Simulation summary

formula	system	functional	remark	E<sub>m</sub> into a neighbouring V_Ta [eV]
substitutional Y on the Ta site in amorphous Ru<sub>37</sub>Ta<sub>37</sub>N<sub>26</sub>	mean over sites	PBEsol on r2SCAN geometries	not checked against measurements; a learned potential made the glass; only 2 sites gave a value; sites were chosen for an easy hop of the host's atom	0.38
substitutional K on the Ta site in amorphous Ta<sub>50</sub>C<sub>25</sub>N<sub>25</sub>	mean over sites	DFT-r2SCAN	not checked against measurements; a learned potential made the glass; some hops end in hardly any well; only 1 site gave a value; sites were chosen for an easy hop of the host's atom	0.45
substitutional K on the Ta site in amorphous TaB<sub>2</sub>	mean over sites	RPBE on r2SCAN geometries	not checked against measurements; a learned potential made the glass; only 2 sites gave a value; sites were chosen for an easy hop of the host's atom	0.82